r²SCAN+rVV10 run on Fm-3m Au(111) on Pca21 ZrO2(110), fit 2 finished: shortest nearest-neighbor distance across the interface = 2.33 angstrom, dipole-induced potential shift at the interface = 1.16 eV
r²SCAN+rVV10 run on Fm-3m Cu(110) on R-3m KHoS2(10-14), fit 2 finished: shortest nearest-neighbor distance across the interface = 2.28 angstrom, dipole-induced potential shift at the interface = 1.60 eV
r²SCAN+rVV10 run on trigonal Ac2O3(0001)/SiO2(001) [I-42d] junction finished: shortest nearest-neighbor distance across the interface = 1.60 angstrom, dipole-induced potential shift at the interface = -3.89 eV
r²SCAN+rVV10 run on trigonal Ti2O(0001)/SiO2(101) [P41212] junction finished: shortest nearest-neighbor distance across the interface = 2.08 angstrom, dipole-induced potential shift at the interface = -1.16 eV
r²SCAN+rVV10 run on B2 TbMg(100)/orthorhombic GeSe(100) junction, fit 3 finished: shortest nearest-neighbor distance across the interface = 2.76 angstrom, dipole-induced potential shift at the interface = -0.916 eV
r²SCAN+rVV10 run on rock-salt LaBi(100)/vacancy-ordered double perovskite Cs2ZrCl6(100) junction finished: shortest nearest-neighbor distance across the interface = 3.22 angstrom, dipole-induced potential shift at the interface = 1.04 eV
r²SCAN+rVV10 run on orthorhombic NiGe(101)/tetragonal TlInSe2(100) junction finished: shortest nearest-neighbor distance across the interface = 2.32 angstrom, dipole-induced potential shift at the interface = -0.0178 eV
r²SCAN+rVV10 run on C15 ZrW2(100)/orthorhombic Rh2O3(100) junction finished: shortest nearest-neighbor distance across the interface = 2.01 angstrom, dipole-induced potential shift at the interface = -0.574 eV
r²SCAN+rVV10 run on Pm-3m MgAu(110) on Pnma NdRhO3(001) finished: shortest nearest-neighbor distance across the interface = 1.90 angstrom, dipole-induced potential shift at the interface = -0.241 eV
r²SCAN+rVV10 run on Fm-3m Pt(111) on P212121 GeF2(101) finished: shortest nearest-neighbor distance across the interface = 2.31 angstrom, dipole-induced potential shift at the interface = 1.03 eV
r²SCAN+rVV10 run on monoclinic CuAl(10-1)/rhombohedral RbLuS2(10-11) junction finished: shortest nearest-neighbor distance across the interface = 2.34 angstrom, dipole-induced potential shift at the interface = 2.41 eV
r²SCAN+rVV10 run on cubic HfRu(110)/orthorhombic Si2N2O(010) junction finished: shortest nearest-neighbor distance across the interface = 2.23 angstrom, dipole-induced potential shift at the interface = -0.112 eV